Computed values

When Li4Ti4Ni5Ge5 [I-4] (temperature: 600, bands: hse06, doping: 21) is calculated with Boltzmann transport in two models of scattering (r2SCAN's bands fitted to HSE06's, with spin-orbit coupling), the two-signed thermoelectric power at T = 600 K is 38 μV K⁻¹.
We ran Boltzmann transport in two models of scattering (r2SCAN's bands fitted to HSE06's, with spin-orbit coupling) on CsCuHfTe3 [P21/m] (temperature: 600, bands: hse06, doping: 19) and found that its two-signed thermoelectric power at T = 600 K is 0.0 μV K⁻¹.
When WTe2 [Pnma] is calculated with Boltzmann transport in two models of scattering (r2SCAN's bands fitted to HSE06's, with spin-orbit coupling), the two-signed thermoelectric power at T = 600 K is -13 μV K⁻¹.
When Sb4Te3Se3 [R3m] (temperature: 600, bands: hse06, doping: 20) is calculated with Boltzmann transport in two models of scattering (r2SCAN's bands fitted to HSE06's, with spin-orbit coupling), the two-signed thermoelectric power at T = 600 K is -17 μV K⁻¹.
We ran Boltzmann transport in two models of scattering (r2SCAN's bands fitted to HSE06's, with spin-orbit coupling) on β-WSi2 and found that its two-signed thermoelectric power at T = 600 K is 7 μV K⁻¹.
We ran Boltzmann transport in two models of scattering (r2SCAN's bands fitted to HSE06's, with spin-orbit coupling) on ScWB4 [Pbam] (temperature: 600, bands: hse06, doping: 20) and found that its two-signed thermoelectric power at T = 600 K is 48 μV K⁻¹.
When Li3Ti8Co3Ni6Sn8 [R3m] (temperature: 600, bands: hse06, doping: 21) is calculated with Boltzmann transport in two models of scattering (r2SCAN's bands fitted to HSE06's, with spin-orbit coupling), the two-signed thermoelectric power at T = 600 K is -201 μV K⁻¹.
We ran Boltzmann transport in two models of scattering (r2SCAN's bands fitted to HSE06's, with spin-orbit coupling) on HfTeS [C2/m] (temperature: 600, bands: hse06, doping: 20) and found that its two-signed thermoelectric power at T = 600 K is 33 μV K⁻¹.